| Crystal | Space group | Theory | Result |
|---|---|---|---|
| MgZr2Ir2 | P4/mbm | r²SCAN | free-carrier plasma frequency 4.04 eV; rms electron group velocity at E_F 4.14 ×10⁵ m/s; ρ·λ 13.6 ×10⁻¹⁶ Ω m²; smallest intraband plasma frequency 3.50 eV; ħω_p (max) 4.28 eV; resistivity–mean free path product along the best axis 12.4 ×10⁻¹⁶ Ω m² |
| Au6AgZr | C2/m | r²SCAN | absorption cross section per particle volume (C_abs/V) for a small sphere immersed in water, 400 to 700 nm 13 μm²/μm³; absorption cross section per particle volume (C_abs/V) for a small sphere immersed in water, 700 to 1350 nm 5.4 μm²/μm³ |
| TiScSr2O6 | C2/m | r²SCAN | magnetic moment at the Ti site -0.04 Bohr magnetons |
| Ga2Pt9Nb | P4/mmm | r²SCAN | nearest-neighbour bond length d(Pt–Ga) 2.71 Å; nearest-neighbour bond length d(Nb–Pt) 2.76 Å; minimum Pt–Pt interatomic distance 2.76 Å |
| RuCrCaP2 | I-4m2 | r²SCAN | imaginary part of the interband dielectric function at 3 eV 12; imaginary part of the interband dielectric function at 5 eV 8.5 |
| CaFeZrNbO7 | Cc | r2SCAN+U shifted to the HSE06 gap | photon energy hν at the 1 per micron onset of direct absorption 3.85 eV; calculated onset–gap separation (E_onset − E_gap) 0.11 eV; photon energy hν at the 10 per micron onset of direct absorption 4.55 eV; absorption coefficient at 589 nm from direct transitions 0.00 per μm; maximum theoretical PV efficiency for a 0.5-micrometer-thick absorber (direct absorption only) 0.3 % |
| HfTi2Pd4As4 | Pm | r²SCAN | occupation n_4s per As atom 1.6; occupied As 4s band centre relative to E_F -12.04 eV; occupation n_4p per As atom 3.7; occupied As 4p band centre relative to E_F -4.17 eV |
| MgCsP | P4/nmm | r2SCAN+rVV10 shifted to the HSE06 gap | refractive index at 589 nm (E ⊥ c) 2.76; refractive index along the c axis at 589 nm 2.67 |